Calculated properties

optB88-vdW//rev-vdW-DF2 gives an adlayer of TiCp on Si-terminated C54-TiSi2(111) (supercell area of 1.82 nm²) (remark: not checked against measurements; the surface itself rearranges; a forced packing, past saturation; the program warned about an electronic state) an average formation energy per adsorbate at a coverage of 5.0 nm⁻², relative to bulk Ti and gas-phase CH4 and H2 of 4.58 eV.
rev-vdW-DF2 predicts that CH3CHCH2* dissociation to CH3CHCH* + H* at the (10-15) surface of ruthenium has a breaking C-H bond distance at the TS of 1.68 Å, a ν_imag of the transition state (magnitude, slab frozen) of 813 1/cm, a net charge on the adsorbate at the saddle point (Bader partitioning) of -0.32 e and a ΔE_ZPE‡ for the forward reaction of -0.13 eV.
optB88-vdW//rev-vdW-DF2 gives MoO(CH3)Cl* dissociation to Mo(CH3)Cl* + O* at the (110) surface of molybdenum (remark: this method puts whole depositions too far uphill) a reaction energy E_rxn, non-interacting separate adsorbates of -0.81 eV.
r²SCAN+rVV10 on rev-vdW-DF2 geometries predicts that an ordered monolayer of the carboxylic acid C7H6O2 (R-COOH → RCOO* + H*, R = phenyl, H* on a surface anion) on bare α-Al2O3(0001) (3.41 molecules per nm², 2 per cell) (remark: not checked against measurements) has a reaction energy per molecule relative to the uncoated surface and gas-phase molecules (negative = favorable) of -2.77 eV.
LAK on r²SCAN geometries gives an In atom (bonded to 5 O; to 6 O without the defect; 2.63 Å from the defect) at an O vacancy (charge 0; the missing O was bonded to 1 In, 1 Ga and 2 Zn; nearest metals Ga at 1.7 Å, Zn at 1.8 Å, Zn at 1.9 Å, In at 2.6 Å and Ga at 3.3 Å) in amorphous mixed oxide of indium, gallium and zinc in the atomic proportions 3:1:2 (remark: such values missed their lab check, which had only other elements; a learned potential made the glass) a ¹¹⁵In C_Q of 211 MHz.
HSE06 ΔSCF on r²SCAN+rVV10 geometries predicts that an O atom (in C3H5O2; bonded to C, and to Zr of the surface) of reacted EtCOOH (split into C3H5O2 (on Zr) and H (on O)) on hydroxylated monoclinic ZrO2(-111), with 4.5 bridging OH per nm² (coverage 0.75 per nm²) (remark: its lab check passed, but had no case like this; other products may be lower) has an O 1s core ionization energy (relative to the vacuum level of the surface with no adsorbate, calibrated using one experimental peak) of 536.13 eV and a XPS chemical shift of O 1s from the substrate component of 1.50 eV.
rev-vdW-DF2//r²SCAN+rVV10 gives the reaction GeH2(g) → GeH2* (addition to dangling bonds; the Ge atom bridges the two sites) at the two atoms of one dimer (bare Ge and bare Ge) on H/Si(001)-(2×1), H-covered everywhere but the reaction site (2.36 nm² supercell) (remark: not checked against measurements) an E(product) − E(separated reactants) of -2.32 eV.
r2SCAN predicts that a Ga atom (bonded to 4 O; 3.39 Å from the defect) at interstitial H (charge -1; as H on metal; nearest metals Zn at 1.6 Å, Zn at 1.6 Å, In at 2.7 Å, Zn at 3.1 Å and Zn at 3.2 Å) in amorphous In-Ga-Zn oxide (In:Ga:Zn = 1:3:6) (remark: such values missed their lab check; a learned potential made the glass; usually not the lowest form at this charge; includes a lasting rearrangement of the glass) has a C_Q(⁷¹Ga) of 8.8 MHz and an asymmetry parameter η of the electric field gradient tensor of 0.68.
rev-vdW-DF2 with HSE06 band edges gives aluminum substituting for silicon (Al_Si) in Si2CN4 (space group Aea2) (each chemical potential set to the energy per atom of the pure element) (remark: not checked against measurements) a formation energy with the Fermi level at midgap of -0.39 eV and a preferred defect charge q with the electron chemical potential at mid-gap of -1 e.
transition-state theory on r²SCAN+rVV10 gives trichloro(propyl)silane adsorbed on bare Cu(111) (0.88 nm² cell, gas at 10 Pa) a lg θ_eq for molecular adsorption at 250 °C, with no reactions considered of -6.4.
r²SCAN-D4//ωB97X-D3(BJ) predicts that dissociative electron ionisation of an isolated In(CF3)3 molecule into In(CF3)2⁺, neutral CF3 and 2 outgoing electrons (remark: not checked against measurements) has a thermochemical threshold E_th(0 K) of 9.74 eV.
LAK on r²SCAN geometries gives an O atom (bonded to 3 In and 1 Ga; 3.46 Å from the defect) at an O vacancy (charge +2; the missing O was bonded to 2 In and 2 Ga; nearest metals In at 2.2 Å, Ga at 2.2 Å, Ga at 2.3 Å, In at 2.4 Å and In at 3.0 Å) in amorphous mixed oxide of indium, gallium and zinc in the atomic proportions 3:2:1 (remark: such values missed their lab check; a learned potential made the glass; includes a lasting rearrangement of the glass) a ¹⁷O quadrupole coupling C_Q (eQV_zz/h) of -1.34 MHz.